Calculated properties

- Ti2O(01-11)/SrTiO3(110): r2SCAN+rVV10 with HSE06 band edges (remark: this method failed a lab check: a barrier's change between two metals on one substrate) electron barrier 0.0321 eV, hole barrier 3.30 eV
- W(110) on Ga2O3(100) (β-gallia structure): r2SCAN+rVV10 with HSE06 band edges electron barrier 0.718 eV [experiment: W on Ga2O3 (β): Schottky barrier for electrons 0.97 eV (single crystal, (-201) face, 298 K, W/Au contact, thermionic emission assumed)]
- Pm-3m PrMg(100) on Fm-3m SrO(100): r2SCAN+rVV10 with HSE06 band edges (remark: this method failed a lab check: a barrier's change between two metals on one substrate; 4f levels left out) electron barrier 0.837 eV, hole barrier 3.94 eV
- ScSi(001)/LiF(100): r2SCAN+rVV10 with HSE06 band edges (remark: this method failed a lab check: a barrier's change between two metals on one substrate) electron barrier 4.71 eV, hole barrier 7.14 eV
- Fm-3m Au(111) on P63/mmc MoTe2(0001): r2SCAN+rVV10 with HSE06 band edges (remark: this method failed a lab check: a barrier's change between two metals on one substrate) electron barrier 0.447 eV, hole barrier 0.761 eV
- Sr5Ge3 on SiGe(110): r2SCAN with HSE06 band edges electron barrier 0.645 eV, hole barrier 0.389 eV
- Im-3m Na(110) on P21/c HfO2(111): r2SCAN+rVV10 with HSE06 band edges (remark: this method failed a lab check: a barrier's change between two metals on one substrate) electron barrier 0.755 eV, hole barrier 4.91 eV
- P6422 TaSi2(10-10) on I41/amd CaCrO4(100): r2SCAN+rVV10 with HSE06 band edges (remark: this method failed a lab check: a barrier's change between two metals on one substrate) electron barrier 0.261 eV, hole barrier 3.30 eV
- single-layer WS2 contacted by Ca2N: r2SCAN+rVV10 with HSE06 band edges (remark: this method failed a lab check: a barrier's change between two contacts, against spectra) electron barrier 0.440 eV, hole barrier 1.63 eV
- P-62m TaN(11-20) on P4/nmm NaMgAs(001): r2SCAN+rVV10 with HSE06 band edges (remark: this method failed a lab check: a barrier's change between two metals on one substrate) electron barrier 1.69 eV, hole barrier 0.0701 eV
- TiSi(110)/BeSe(110): r2SCAN+rVV10 with HSE06 band edges (remark: this method failed a lab check: a barrier's change between two metals on one substrate) electron barrier 1.18 eV, hole barrier 2.16 eV
- single-layer PtSe2 contacted by NiAl(110): r2SCAN+rVV10 with HSE06 band edges (remark: this method failed a lab check: a barrier's change between two contacts, against spectra) electron barrier 1.03 eV, hole barrier 0.716 eV